First-principles data

- Mo(N(CH3)2)4 adsorbed on Mo(321) precovered with 5.4 Si per nm², A = 1.67 nm²: r²SCAN+rVV10//rev-vdW-DF2 (remark: the same calculation in rev-vdW-DF2 missed its lab check on clean surfaces) adsorption energy ΔE_ads (exothermic negative) -1.44 eV
- Ru(acac)3 adsorbed on Al-terminated RuAl(100) precovered with 1.9 CH3CH(CH2)CH3 per nm², 1.61 nm² cell, acac: acetylacetonate: rev-vdW-DF2 (remark: this method missed its lab check on clean surfaces) adsorption energy ΔE_ads (exothermic negative) -3.66 eV, ΔΔE_ads vs. clean surface (positive = weaker binding) -0.18 eV
- EtOH adsorbed on TiN(111), with a full layer of F in the places of the next N, adsorbed without dissociation, 1.08/nm²: rev-vdW-DF2 (remark: not checked against measurements; an idealized termination) adsorbate binding energy E_b (more negative = stronger binding) -0.23 eV
- TaCl5 on chlorinated monoclinic HfO2(-111) with 2.3 terminal and 6.9 bridging Cl per nm², adsorbed without dissociation, 0.76/nm²: r²SCAN+rVV10 in VASP (remark: not checked against measurements) adsorbate binding energy E_b (more negative = stronger binding) -0.69 eV
- hexafluoroacetylacetone (enol) adsorbed on fluorinated rutile TiO2(110), with 5.2 terminal F and 5.2 bridging F per nm², adsorbed without dissociation, 0.87/nm²: ωB97M-V//r²SCAN+rVV10 (remark: not checked against measurements; depends on the slab's thickness; the surface is metastable, as it has a lower form) adsorbate binding energy E_b (more negative = stronger binding) -0.58 eV
- Ir(CH2CHCH2)(CO)3 adsorbed on Ir(211) already carrying 2.2 CH2CHCH2 adsorbates per square nanometre, A = 1.82 nm²: RPBE//rev-vdW-DF2 (remark: the same calculation in rev-vdW-DF2 missed its lab check on clean surfaces; it may split as it lands) adsorption energy ΔE_ads (exothermic negative) -0.72 eV
- Ni(EtCp)2 adsorbed on Ni/Si-terminated NiSi(111) precovered with 1.3 (EtCp) per nm², 1.54 nm² cell: rev-vdW-DF2 (remark: this method missed its lab check on clean surfaces) adsorption energy ΔE_ads (exothermic negative) -2.07 eV, ΔΔE_ads vs. clean surface (positive = weaker binding) 0.08 eV
- SiMe3Cl adsorbed on hydroxylated monoclinic ZrO2(-111), with 2.3 terminal OH, 2.3 bridging OH and 2.3 H2O per nm², adsorbed without dissociation, 0.75/nm²: RPBE-D3//r²SCAN+rVV10 (remark: not checked against measurements; at best metastable, as a reacted form is lower in r2SCAN+rVV10) adsorbate binding energy E_b (more negative = stronger binding) -0.57 eV
- C2H6 adsorbed on hydroxylated bixbyite In2O3(111), with 3.4 bridging OH per nm², coverage 0.56 per nm², intact: RPBE-D3//r²SCAN+rVV10 (remark: not checked against measurements) adsorbate binding energy E_b (more negative = stronger binding) -0.31 eV
- MoF5 adsorbed on H-precovered (14.8 nm⁻²) Si-terminated Mo3Si(110), A = 1.35 nm²: RPBE//rev-vdW-DF2 (remark: the same calculation in rev-vdW-DF2 missed its lab check on clean surfaces; the layer rearranges into a higher form than its reference, and a lower one may exist; it may split as it lands) adsorption energy ΔE_ads (exothermic negative) -1.16 eV
- SiMe4 adsorbed on GaN(0001), with OH on three in four of the top Ga atoms and H2O on the rest, adsorbed without dissociation, 0.95/nm²: RPBE-D3//r²SCAN+rVV10 (remark: not checked against measurements; the slab has an unscreened polarization field; the surface is metastable, as it has a lower form) adsorbate binding energy E_b (more negative = stronger binding) -0.36 eV
- GaMe3 adsorbed on AlN(0001), with OH on three in four of the top Al atoms and H2O on the rest, adsorbed without dissociation, 1.00/nm²: rev-vdW-DF2//r²SCAN+rVV10 (remark: not checked against measurements; the slab has an unscreened polarization field; the surface is metastable, as it has a lower form; a bond of the surface opens) adsorbate binding energy E_b (more negative = stronger binding) -0.66 eV
- EtOH adsorbed on hydroxylated MgO(111), with 13.1 bridging OH per nm², adsorbed without dissociation, 1.09/nm²: ωB97M-V//r²SCAN+rVV10 (remark: not checked against measurements) adsorbate binding energy E_b (more negative = stronger binding) -0.61 eV
- GaEt3 adsorbed on Ge(100)-(2×1), with one OH and one H on each dimer, and every OH on the same side of the row, adsorbed without dissociation, 0.78/nm²: RPBE-D3//r²SCAN+rVV10 (remark: not checked against measurements; at best metastable, as a reacted form is lower in r2SCAN+rVV10) adsorbate binding energy E_b (more negative = stronger binding) -0.91 eV
- CH3CH2OH adsorbed on Ru(0001) precovered with 2.9 tmm per nm², 1.02 nm² cell, tmm: trimethylenemethane: optB88-vdW//rev-vdW-DF2 (remark: the same calculation in rev-vdW-DF2 missed its lab check on clean surfaces) adsorption energy ΔE_ads (exothermic negative) -0.41 eV
- SiH4 adsorbed on Si-terminated tetragonal MoSi2(112) precovered with 6.5 Br per nm², 1.24 nm² cell: RPBE//rev-vdW-DF2 (remark: the same calculation in rev-vdW-DF2 missed its lab check on clean surfaces; the surface itself rearranges; the layer has a lower arrangement that the search missed) adsorption energy ΔE_ads (exothermic negative) 0.30 eV, ΔΔE_ads vs. clean surface (positive = weaker binding) 0.19 eV
- Pt(MeCp)Me3 adsorbed on Si(111), with one Cl on each top Si atom, coverage 0.87 per nm², intact: r²SCAN+rVV10 (remark: not checked against measurements) adsorbate binding energy E_b (more negative = stronger binding) -0.48 eV
- atomic I adsorbed on Si-terminated CoSi2(111) precovered with 0.7 iPr-dad per nm², 1.49 nm² cell, iPr-dad: 1,4-diisopropyl-1,4-diazabutadiene: r²SCAN+rVV10//rev-vdW-DF2 (remark: the same calculation in rev-vdW-DF2 missed its lab check on clean surfaces) adsorption energy ΔE_ads (exothermic negative) -2.73 eV
- AlCl3 on the Al/Ir-terminated (110) surface of IrAl at an initial F coverage of 9.8 atoms nm⁻², A = 1.02 nm²: RPBE//rev-vdW-DF2 (remark: the same calculation in rev-vdW-DF2 missed its lab check on clean surfaces; the surface itself rearranges; the layer rearranges into a lower form than its reference; an adsorbed state may be short-lived; it may split as it lands; the layer has a lower arrangement that the search missed; the search may have missed a lower arrangement of the layer; may include a further rebuilding of the surface) adsorption energy ΔE_ads (exothermic negative) -0.84 eV
- SiH(NMe2)3 adsorbed on fluorinated bixbyite Y2O3(111), with 3.1 bridging F per nm², adsorbed without dissociation, 0.52/nm²: ωB97M-V//r²SCAN+rVV10 (remark: not checked against measurements) adsorbate binding energy E_b (more negative = stronger binding) -1.48 eV
- Al(CH3)3 on Al/Cu-terminated η2-CuAl(001) (axis setting b < c < a): r²SCAN+rVV10//rev-vdW-DF2 (remark: the same calculation in rev-vdW-DF2 missed its lab check) adsorption energy ΔE_ads (exothermic negative) -1.51 eV, energy of formation from Al(s), CH4(g) and H2(g) 0.66 eV
- atomic I adsorbed on Si-terminated MnP-type RhSi(011) (axes b < a < c) precovered with 4.4 CH2CHCH2 per nm², 1.58 nm² cell: r²SCAN+rVV10//rev-vdW-DF2 (remark: the same calculation in rev-vdW-DF2 missed its lab check on clean surfaces) adsorption energy ΔE_ads (exothermic negative) -2.13 eV, ΔΔE_ads vs. clean surface (positive = weaker binding) 0.46 eV
- acetylacetone (enol) adsorbed on fluorinated α-Al2O3(0001), with 5.1 terminal F and 5.1 bridging F per nm², adsorbed without dissociation, 0.73/nm²: ωB97M-V//r²SCAN+rVV10 (remark: not checked against measurements; a bond of the surface opens) adsorbate binding energy E_b (more negative = stronger binding) -1.87 eV
- WCl5 adsorbed on bare Ni(111), coverage 1.20 per nm², intact: rev-vdW-DF2 (remark: the same calculation in r2SCAN+rVV10 missed its lab check) adsorbate binding energy E_b (more negative = stronger binding) -3.53 eV